According to r²SCAN, tin diffusion by exchange with a vacancy in orthorhombic Ni2Si (Pnma) (Ni-site species + V_Ni pair, cell setting with b < a < c) has a Q_B(Sn, TS) from Bader charge analysis of 0.43 e, a Sn magnetic moment at the saddle point of 0 μ_B, a V_rel (saddle point) of 13.3 Å^3, a minimum Sn-Ni distance at the transition state of 2.52 Å and a minimum Sn-Si distance at the transition state of 2.58 Å.
At the transition-state theory with Eckart tunneling on PW6B95-D3(BJ)//ωB97X-D3(BJ) level, the homogeneous gas-phase protolytic reaction between SiH3N(CH3)2 and (CH3)3CNH2 producing SiH3NHC(CH3)3 and HN(CH3)2 (remark: the same calculation in ωB97M-V missed its lab check on rates) shows a log10(k_∞/cm³ molecule⁻¹ s⁻¹) at 100 °C of -30.4, a log10(k_∞/cm³ molecule⁻¹ s⁻¹) at 200 °C of -27.5, a log10(k_∞/cm³ molecule⁻¹ s⁻¹) at 300 °C of -25.5 and a log10(k_∞/cm³ molecule⁻¹ s⁻¹) at 400 °C of -24.0.